At the RPBE on r2SCAN geometries level, dissolved In in IrO2 (iridium oxide) (P42/mnm) (Δμi ≤ 0 and vacancy E_f ≥ 0 as the only bounds on the rich limits, no limits from other compounds) (remark: the same calculation in r2SCAN missed its lab check) shows an equilibrium activation energy of diffusion by Ir vacancies, from its most stable site (Ir-rich) of 6.19 eV and an equilibrium activation energy of diffusion by Ir vacancies, from its most stable site (O-rich) of 4.37 eV.